Calculated properties

When AgScSe2 (P3m1) is calculated with DFT-r2SCAN, the elastic Debye temperature is 205.6 K.
We ran DFT-PBEsol on CaSnTeO6 (P312) and found that its elastic Debye temperature is 435.6 K.
When InAl3P3As (P3m1) is calculated with DFT-HSE06, the elastic Debye temperature is 424.4 K.
When PbSr2Sb2 (Cmc21) is calculated with DFT-r2SCAN, the elastic Debye temperature is 157.3 K.
When Mo5Ti (Cmmm) is calculated with DFT-PBEsol, the elastic Debye temperature is 455.1 K.
We ran DFT-r2SCAN on Sn2BO3Br (P321) and found that its elastic Debye temperature is 237.6 K.
We ran PET-OMat-S (machine-learned potential) on SnCuNi2 (Pmmn) and found that its elastic Debye temperature is 315.2 K.
When ZnSc2O (R-3m) is calculated with DFT (LDA), the elastic Debye temperature is 490.8 K.